First-principles data

Crystal	Space group	Functional	Result
Zr5Sb3P	#193	r2SCAN	enthalpy of formation -1.01 eV atom⁻¹
K3RhH4F10	P-1	HSE06	calculated minimum direct energy gap 4.46 eV
kesterite Ag2ZnGeSe4	-	r2SCAN+rVV10	electron DOS mass 0.10 m0; effective electron mass m_n* in the direction of lowest mass 0.10 m0; electron effective mass in the heaviest direction 0.11 m0; energy separation to the next conduction band at the CBM 1.82 eV; hole density-of-states effective mass 0.66 m0; smallest principal effective mass of holes 0.34 m0
strontium disulfide	#140	r2SCAN	ρ 3.49 g/cm^3; energy above the convex hull of competing phases 22 meV/atom; E_coh per atom 4.19 eV atom⁻¹
sodium lanthanum disulfide	#166	r2SCAN+rVV10	enthalpy of formation -2.13 eV atom⁻¹
Pb5Hg2Pd4Se5 (lead mercury palladium selenide)	#123	r2SCAN	spin polarization P of the electric current (P < 0 for minority spin) 0.0 %; ω_p,min over all directions 1.85 eV; max. eigenvalue of the ω_p tensor 2.40 eV; ρ × λ 45.4 10⁻¹⁶ Ω m²; ρλ figure of merit along the optimum axis 39.8 10⁻¹⁶ Ω m²; ρ × λ (worst-case axis) 63.4 10⁻¹⁶ Ω m²
ScTeCl	#63	vdW-DF3-opt2	enthalpy of formation -1.70 eV atom⁻¹
Lu-Cd compound LuCd2	#191	r2SCAN	ρ 9.60 g/cm^3; energy above the convex hull of competing phases -16 meV/atom; E_coh per atom 2.45 eV atom⁻¹; density of states at the Fermi energy 0.57 per eV per atom